{"formula": "c-Si", "case": "zinc on a lattice site complexed with sulfur on a lattice site, ground-state configuration in each charge state", "xc": "HSE06", "remark": "a charge isn't stable at this strain", "E_f(ε) − E_f(0) for charge state q = +1 with E_F at the VBM, biaxial strain ε = +2% in the (001) plane, most favorable orientation [meV]": 41}